Calculated properties

formula & symmetry & system & functional & remark & result \\
\hline
CaMgSb2 & - & (100)-cut slab, approximately 9 Å in thickness, {100}-oriented in the parent tetragonal frame, cadmium in place of the outermost magnesium & optPBE-vdW & - & IP 4.1 eV \\
cubic La3RhIn4 & Im-3m & - & HSE06 hybrid DFT & - & calculated electronic band gap 0.0 eV \\
tetragonal CeSi2 & I41/amd & (110) face, t_film = 10.0 Å & r2SCAN+SOC & - & workfunction 3.6 eV \\
orthorhombic KHg2AlS4 & I222 & - & HSE06 hybrid DFT & - & calculated direct band gap 3.023 eV; hole conductivity effective mass (directional harmonic mean) 1.473 m_0 \\
Cu2CoCrO4 & C2/m & - & GAM & - & calculated maximum bandgap in the neighbourhood of the Fermi energy 0.677 eV; calculated energy gap between occupied and unoccupied states 0.677 eV \\
hexagonal Si3C & P-6m2 & (11-20) face, t_film = 8.5 Å & N12 & - & electron affinity χ 4.5 eV \\
tetragonal Ti4CuBi2 & I4/mcm & - & PET-MAD-S 1.6 (machine-learned potential) & - & E_form -0.2 eV per atom \\
orthorhombic Ga3AlBAs5 & Imm2 & - & MACE-MPA-0+D3(BJ) (machine-learned potential) & - & bulk modulus B_0 77 GPa \\
rhombohedral Ba6Ni5O15 & R32 & - & PBEsol+SOC & - & max. atomic spin moment m_s 1.472 μ_B; max. abs. orbital moment on a single atom 0.098 μ_B \\
Ti6TaAlC4 & P-6m2 & neutral C vacancy (site 2 of 2), 48-atom cell & HSE06 hybrid DFT & - & density of states within about 0.4 eV of the Fermi energy 0.384 states/eV per atom \\
hexagonal SrCuBi & P63/mmc & Pd(Cu) center, 1/8 substitution & vdW-DF2 & - & ΔE_sub -0.6 eV \\
orthorhombic Hf5ZrAlAs2 & Amm2 & - & r2SCAN meta-GGA & - & bulk modulus B_0 133 GPa \\
monoclinic Zr2IrP & P21/m & (001) face, t_film = 7.1 Å & r2SCAN+SOC & - & workfunction 2.5 eV \\
CuAgSb2S4 & Pmn21 & - & HSE06 hybrid DFT & - & electron effective mass m* 0.37 m_0 \\
trigonal Hf2ZrC2N & P-3m1 & (11-20) face, t_film = 6.5 Å & r2SCAN meta-GGA & - & surface formation energy 3.4 J/m² \\
tetragonal FeCo2PdNi4 & P-4m2 & Fe(Ni) (q = 0) center (next to 4 Co, 4 Ni and 4 Pd), 32-site supercell & GGA-PBEsol & - & density of states within about 0.4 eV of the Fermi energy 1.077 states/eV per atom; spin polarization ratio near the Fermi energy -55.14 %; net magnetic moment of the simulation cell (spin only) 37.47 μ_B; max. atomic spin moment m_s 2.867 μ_B \\
PtPdGe4 & R-3m & Au substituting for Pt, 1 in 4 & GGA-PBEsol & - & density of states within about 0.4 eV of the Fermi energy 0.452 states/eV per atom \\
monoclinic In3GaS4Te2 & Cm & Cl(S) center (site 4 of 4), 1/12 substitution & HSEsol & - & density of states within about 0.4 eV of the Fermi energy 0.082 states/eV per atom \\
6R-TaSe2 & R3m & Al(Ta) center (site 1 of 2), 1/8 substitution & r2SCAN+D3(BJ) & - & unit-cell parameter a 3.494 angstrom; unit-cell parameter c 37.70 angstrom; average distance from the dopant site to its 6 nearest neighbors 2.532 angstrom; change in average atomic volume 1.226 % \\
triclinic Sn5TeSe5 & P-1 & V(Sn) (q = 0) center (site 1 of 3), 33-site supercell & HSE06 hybrid DFT & - & density of states within about 0.4 eV of the Fermi energy 0.361 states/eV per atom \\
rhombohedral BaBiO3 & - & (10-10) face, t_film = 3.6 Å & AM05 & - & electron affinity χ 3.6 eV \\
monoclinic Hg2ZnSTe2 & Cm & Sb(Te) center (site 2 of 4), 1/12 substitution & B1WC & - & net magnetic moment of the simulation cell (spin only) 1 μ_B; max. atomic spin moment m_s 0.212 μ_B \\
monoclinic Ca3N2 & C2/m & (001) face, t_film = 15.1 Å & r2SCAN meta-GGA & - & workfunction 2.5 eV \\
Ca2Mg2Cu & - & (11-20)-cut slab, thickness: approx. 8 Å, indexing: ordered cell, substitution: Ba for outermost Ca & HSE06 hybrid DFT & - & calculated electronic band gap 0.0 eV \\
hexagonal CrMo2CN2 & P-6m2 & P(N) center, 1/8 substitution & GGA-PBEsol & - & ΔE_sub 1.3 eV \\
tetragonal Y2IrPd3Ga4 & P-4m2 & V(Pd) (q = 0) center (4-fold site), 30-atom simulation cell, with respect to the elemental phases & GGA-PBEsol & - & defect formation enthalpy ΔH_f 1.8 eV \\
monoclinic In3AlAs3Sb & Pm & In(Sb) (q = 0) center, 32-site supercell & HISS & doubtful & calculated maximum bandgap in the neighbourhood of the Fermi energy 0.620 eV; calculated energy gap between occupied and unoccupied states 0.620 eV \\
rhombohedral RaSrBr4 & R-3m & Bi(Sr) center, 1/4 substitution & r2SCAN meta-GGA & - & net magnetic moment of the simulation cell (spin only) 0.998 μ_B; max. atomic spin moment m_s 0.470 μ_B \\
orthorhombic V5Cu & Cmmm & (010) face, t_film = 18.0 Å & HISS & doubtful: it includes the strain energy of another functional's geometry & surface formation energy 3.3 J/m² \\
cubic HoAu2In & Fm-3m & (110) face, t_film = 4.9 Å & r2SCAN meta-GGA & doubtful: the cells may be in different spin or electronic states, so their differences needn't come from the stated change & magnetization M 0.9 Bohr magnetons per atom \\
hexagonal Hf5Si3 & P63/mcm & Sb(Si) center, 1/12 substitution & SCAN & - & density of states within about 0.4 eV of the Fermi energy 0.482 states/eV per atom \\
trigonal CoS2O6F2 & P-3 & - & rVV10 & - & magnetization M 0.3 Bohr magnetons per atom \\